{"compound": "6-atom palladium cluster on oxygen-covered W(110) (1/2 monolayer, three-fold hollows, 2×1)", "system": "unreacted with the surface", "method": "RPBE", "remark": "the same calculation in r2SCAN+rVV10 missed its lab check; a larger cell may hold a lower, longer shape; the flat form isn't level", "heaped or upright form energy, taken relative to the flat-lying form [eV]": 0.98}
{"compound": "2-atom Co nucleus on low-cristobalite SiO₂(101) covered with 4.9 NH₂ per nm²", "system": "unreacted with the surface", "method": "PBEsol", "remark": "the same calculation in r2SCAN+rVV10 missed its lab check; may include a change of the surface itself; rests on an intact structure that is metastable against reacting with the surface; the surface is metastable, as it has a lower form", "heaped or upright form energy, taken relative to the flat-lying form [eV]": -0.57}
{"compound": "cluster of 4 Pd atoms on a single layer of 1T-PtSe₂", "system": "unreacted with the surface", "method": "rev-vdW-DF2", "remark": "the same calculation in r2SCAN+rVV10 missed its lab check", "heaped or upright form energy, taken relative to the flat-lying form [eV]": 0.22}
{"compound": "3-atom Pd cluster on hydroxylated monoclinic HfO₂(1̄11), with 2.3 terminal OH and 2.3 bridging OH per nm²", "system": "unreacted with the surface", "method": "rev-vdW-DF2", "remark": "the same calculation in r2SCAN+rVV10 missed its lab check", "heaped or upright form energy, taken relative to the flat-lying form [eV]": -0.08}
{"compound": "Zn_6 cluster on Si(100)-(2×1) with H on both dimer atoms, one apiece", "system": "unreacted with the surface", "method": "r²SCAN+rVV10", "remark": "this method missed its lab check; a lower flat form between the capping groups may have been missed; a larger cell may hold a lower, longer shape; rests on an intact structure that is metastable against reacting with the surface; the flat form isn't level", "heaped or upright form energy, taken relative to the flat-lying form [eV]": -0.55}
{"compound": "Nb_4 on clean RuAl(110)", "system": "unreacted with the surface", "method": "r²SCAN+rVV10", "remark": "this method missed its lab check; the slab's magnetism may be an artefact", "heaped or upright form energy, taken relative to the flat-lying form [eV]": 2.17}
{"compound": "a 3-atom Sn cluster on bare GaAs(110)", "system": "unreacted with the surface", "method": "r²SCAN+rVV10", "remark": "this method missed its lab check; the flat form isn't level", "heaped or upright form energy, taken relative to the flat-lying form [eV]": 0.95}
{"compound": "Re_2 on clean GaN(101̄0)", "system": "unreacted with the surface", "method": "HSE06+D3(BJ)//r²SCAN+rVV10", "remark": "the same calculation in r2SCAN+rVV10 missed its lab check; rests on an intact structure that is metastable against reacting with the surface", "heaped or upright form energy, taken relative to the flat-lying form [eV]": 1.48}
{"compound": "2-atom ruthenium nucleus on the surface of monolayer MoTe₂", "system": "unreacted with the surface", "method": "r²SCAN+rVV10", "remark": "this method missed its lab check; rests on an intact structure that is metastable against reacting with the surface; the flat form isn't level", "heaped or upright form energy, taken relative to the flat-lying form [eV]": 0.56}
{"compound": "a 4-atom W cluster on graphene", "system": "unreacted with the surface", "method": "rev-vdW-DF2", "remark": "the same calculation in r2SCAN+rVV10 missed its lab check", "heaped or upright form energy, taken relative to the flat-lying form [eV]": -1.00}
{"compound": "3-atom tantalum cluster supported on β-Si₃N₄(101̄0) bearing 4.5 NH₂ and 4.5 NH per square nanometre", "system": "unreacted with the surface", "method": "rev-vdW-DF2", "remark": "the same calculation in r2SCAN+rVV10 missed its lab check; may include a change of the surface itself; rests on an intact structure that is metastable against reacting with the surface; the flat form isn't level", "heaped or upright form energy, taken relative to the flat-lying form [eV]": 0.90}